Simulation summary

MN12-SX predicts that antiperovskite Sr3GeO (Pnma) (at 2 GPa) has a real part of the complex refractive index at 193 nm of 1.229 and a k at 193 nm of 1.356.